Simulation summary

compound; system; method; remark; energy difference ΔE relative to the rutile structure [meV per formula unit]
α-PbO2-type TiO2 co-doped with 1 Ca on Ti sites and 2 F on O sites in 8 formula units; lowest-energy configuration found, zero stress; LDA; "the same calculation in r2SCAN+rVV10 missed its lab check; these methods wrongly put other TiO2 phases below rutile; the α-PbO2-type cell's phonons weren't tested"; -26.9
TiO2 (anatase, 16 f.u.) with N on 1 of the O sites and 1 H in interstitial positions; lowest-energy configuration found, zero stress; HSE06 on r²SCAN+rVV10 geometries; "the same calculation in r2SCAN+rVV10 missed its lab check; the rutile cell can't hold a distortion that may lower it; these methods wrongly put other TiO2 phases below rutile"; -93.9
brookite TiO2 with 1 Al for Ti and 1 P for Ti in 16 formula units; lowest-energy configuration found, zero stress; HSE06 on r²SCAN+rVV10 geometries; "the same calculation in r2SCAN+rVV10 missed its lab check; the rutile cell can't hold a distortion that may lower it; these methods wrongly put other TiO2 phases below rutile; the brookite cell's phonons weren't tested"; -2.0
α-PbO2-type TiO2 co-doped with 1 W on Ti sites and 2 N on O sites in 8 formula units; lowest-energy configuration found, zero stress; LDA; "the same calculation in r2SCAN+rVV10 missed its lab check; these methods wrongly put other TiO2 phases below rutile; the α-PbO2-type cell's phonons weren't tested"; -27.6
brookite TiO2 with 4 Al for Ti and 2 O vacancies in 16 formula units; lowest arrangement found, stress-free; LDA; "the same calculation in r2SCAN+rVV10 missed its lab check; these methods wrongly put other TiO2 phases below rutile; the brookite cell's phonons weren't tested"; 5.4
α-PbO2-type TiO2 with 3 Ga for Ti and 3 Ta for Ti in 8 formula units; one quasi-random cell, stress-free; GGA-PBEsol; "the same calculation in r2SCAN+rVV10 missed its lab check; these methods wrongly put other TiO2 phases below rutile; the α-PbO2-type cell's phonons weren't tested"; -12.9
TiO2 (α-PbO2 prototype, 8 f.u.) with 2 Ga-for-Ti and 1 Mo-for-Ti substitutions; lowest-energy configuration found, zero stress; HSE06 on r²SCAN+rVV10 geometries; "the same calculation in r2SCAN+rVV10 missed its lab check; these methods wrongly put other TiO2 phases below rutile; the α-PbO2-type cell's phonons weren't tested"; -22.6
anatase-phase TiO2 with 2 Sr substituted for Ti and 2 O atoms removed in a cell of 8 formula units; lowest-energy configuration found, zero stress; HSE06 on r²SCAN+rVV10 geometries; "the same calculation in r2SCAN+rVV10 missed its lab check; the rutile cell is probably only metastable; the rutile cell is partly reconstructed; functionals give different forms of the rutile cell; the anatase cell is probably only metastable; the anatase cell is partly reconstructed; these methods wrongly put other TiO2 phases below rutile"; -137.8
TiO2 (α-PbO2 prototype, 8 f.u.) with 1 Er-for-Ti and 1 Ta-for-Ti substitutions; lowest-energy configuration found, zero stress; r²SCAN+rVV10; "this method missed its lab check; the α-PbO2-type cell is partly reconstructed; these methods wrongly put other TiO2 phases below rutile; the α-PbO2-type cell's phonons weren't tested"; -83.2
anatase-phase TiO2 with 1 Ti replaced by Sc and 1 O replaced by F in a cell of 8 formula units; lowest-energy configuration found, zero stress; GGA-PBEsol; "the same calculation in r2SCAN+rVV10 missed its lab check; these methods wrongly put other TiO2 phases below rutile"; -40.3
TiO2 (α-PbO2 prototype, 8 f.u.) with 2 Al-for-Ti and 2 Sb-for-Ti substitutions; lowest-energy configuration found, zero stress; r²SCAN+rVV10; "this method missed its lab check; these methods wrongly put other TiO2 phases below rutile; the α-PbO2-type cell's phonons weren't tested"; 36.1
anatase TiO2 with 2 Al for Ti and 2 Cl for O in 8 formula units; lowest arrangement found, stress-free; HSE06 on r²SCAN+rVV10 geometries; "the same calculation in r2SCAN+rVV10 missed its lab check; these methods wrongly put other TiO2 phases below rutile"; -76.2
α-PbO2-structured TiO2 with 1 Pb replacing Ti and 1 vacant O site for every 8 formula units; lowest-energy configuration found, zero stress; r²SCAN+rVV10; "this method missed its lab check; the rutile cell is partly reconstructed; the α-PbO2-type cell is partly reconstructed; these methods wrongly put other TiO2 phases below rutile; the α-PbO2-type cell's phonons weren't tested"; -65.3
α-PbO2-type TiO2 co-doped with 2 Y on Ti sites and 2 Cl on O sites in 8 formula units; lowest-energy configuration found, zero stress; LDA; "the same calculation in r2SCAN+rVV10 missed its lab check; the α-PbO2-type cell is probably only metastable; the α-PbO2-type cell is partly reconstructed; these methods wrongly put other TiO2 phases below rutile; the α-PbO2-type cell's phonons weren't tested"; -61.6
α-PbO2-type TiO2 co-doped with 1 Sc on Ti sites and 1 F on O sites in 16 formula units; lowest-energy configuration found, zero stress; r²SCAN+rVV10; "this method missed its lab check; these methods wrongly put other TiO2 phases below rutile; the α-PbO2-type cell's phonons weren't tested"; -21.6
α-PbO2-type TiO2 co-doped with 2 Al on Ti sites and 2 F on O sites in 8 formula units; lowest-energy configuration found, zero stress; r²SCAN+rVV10; "this method missed its lab check; these methods wrongly put other TiO2 phases below rutile; the α-PbO2-type cell's phonons weren't tested"; 6.6
α-PbO2 phase of TiO2 with 1 tin in place of titanium per 16 formula units; zero applied stress; r²SCAN+rVV10; "this method missed its lab check; these methods wrongly put other TiO2 phases below rutile; the α-PbO2-type cell's phonons weren't tested"; -29.5
TiO2 (anatase, 12 f.u.) with 1 of the Ti sites occupied by Mg and 1 of the O sites vacant; lowest-energy configuration found, zero stress; HSE06 on r²SCAN+rVV10 geometries; "the same calculation in r2SCAN+rVV10 missed its lab check; these methods wrongly put other TiO2 phases below rutile"; -97.3
anatase-phase TiO2 with 1 Ti replaced by La and 1 O replaced by F in a cell of 16 formula units; lowest-energy configuration found, zero stress; GGA-PBEsol; "the same calculation in r2SCAN+rVV10 missed its lab check; the rutile cell is partly reconstructed; the rutile cell can't hold a distortion that may lower it; these methods wrongly put other TiO2 phases below rutile"; -79.8
TiO2 (anatase, 16 f.u.) with 2 of the Ti sites occupied by Ga and 1 of the O sites vacant; lowest-energy configuration found, zero stress; r²SCAN+rVV10; "this method missed its lab check; these methods wrongly put other TiO2 phases below rutile"; 18.7
baddeleyite-type TiO2 with 3 Hf for Ti in 8 formula units; single quasirandom configuration, fully relaxed at zero pressure; LDA; "not checked against measurements; these methods wrongly put other TiO2 phases below rutile; the baddeleyite-type cell's phonons weren't tested"; -96.3
α-PbO2-type TiO2 with 1 Al for Ti and 1 Cl for O in 16 formula units; lowest arrangement found, stress-free; GGA-PBEsol; "the same calculation in r2SCAN+rVV10 missed its lab check; the rutile cell can't hold a distortion that may lower it; these methods wrongly put other TiO2 phases below rutile; the α-PbO2-type cell's phonons weren't tested"; 2.6
TiO2 (α-PbO2 prototype, 8 f.u.) with 2 Al-for-Ti and 1 Mo-for-Ti substitutions; lowest-energy configuration found, zero stress; HSE06 on r²SCAN+rVV10 geometries; "the same calculation in r2SCAN+rVV10 missed its lab check; these methods wrongly put other TiO2 phases below rutile; the α-PbO2-type cell's phonons weren't tested"; -28.5
TiO2 (α-PbO2 prototype, 8 f.u.) with 1 Y-for-Ti and 1 Sb-for-Ti substitutions; lowest-energy configuration found, zero stress; r²SCAN+rVV10; "this method missed its lab check; these methods wrongly put other TiO2 phases below rutile; the α-PbO2-type cell's phonons weren't tested"; -68.0
α-PbO2-type TiO2 co-doped with 1 Be on Ti sites and 2 F on O sites in 8 formula units; lowest-energy configuration found, zero stress; HSE06 on r²SCAN+rVV10 geometries; "the same calculation in r2SCAN+rVV10 missed its lab check; the α-PbO2-type cell is partly reconstructed; these methods wrongly put other TiO2 phases below rutile; the α-PbO2-type cell's phonons weren't tested"; -2.7
anatase TiO2 with 4 Y for Ti and 2 O vacancies in 8 formula units; lowest arrangement found, stress-free; GGA-PBEsol; "the same calculation in r2SCAN+rVV10 missed its lab check; the rutile cell is probably only metastable; the anatase cell is probably only metastable; the anatase cell is partly reconstructed; these methods wrongly put other TiO2 phases below rutile"; -240.4
α-PbO2-structured TiO2 with 2 Al replacing Ti and 1 vacant O site for every 12 formula units; single quasirandom configuration, fully relaxed at zero pressure; HSE06 on r²SCAN+rVV10 geometries; "the same calculation in r2SCAN+rVV10 missed its lab check; these methods wrongly put other TiO2 phases below rutile; the α-PbO2-type cell's phonons weren't tested"; 24.0
TiO2 (α-PbO2 prototype, 8 f.u.) with 1 Pb-for-Ti and 2 Ta-for-Ti substitutions; lowest-energy configuration found, zero stress; GGA-PBEsol; "the same calculation in r2SCAN+rVV10 missed its lab check; the α-PbO2-type cell is partly reconstructed; these methods wrongly put other TiO2 phases below rutile; the α-PbO2-type cell's phonons weren't tested"; -76.7
α-PbO2-structured TiO2 with 2 Dy replacing Ti and 1 vacant O site for every 16 formula units; lowest-energy configuration found, zero stress; LDA; "the same calculation in r2SCAN+rVV10 missed its lab check; the rutile cell is partly reconstructed; the rutile cell can't hold a distortion that may lower it; the α-PbO2-type cell is partly reconstructed; these methods wrongly put other TiO2 phases below rutile; the α-PbO2-type cell's phonons weren't tested"; -66.0
(La, Ta) co-doped anatase TiO2 (1 La_Ti + 1 Ta_Ti in 8 f.u.); lowest-energy configuration found, zero stress; GGA-PBEsol; "the same calculation in r2SCAN+rVV10 missed its lab check; the rutile cell is partly reconstructed; these methods wrongly put other TiO2 phases below rutile"; -88.1
(Zn, Sb) co-doped anatase TiO2 (1 Zn_Ti + 2 Sb_Ti in 8 f.u.); lowest-energy configuration found, zero stress; LDA; "the same calculation in r2SCAN+rVV10 missed its lab check; these methods wrongly put other TiO2 phases below rutile"; 79.0
Ce-doped anatase TiO2 (2 Ce replacing Ti per 8 f.u.); single quasirandom configuration, fully relaxed at zero pressure; LDA; "the same calculation in r2SCAN+rVV10 missed its lab check; the rutile cell is partly reconstructed; the anatase cell is partly reconstructed; these methods wrongly put other TiO2 phases below rutile"; -116.2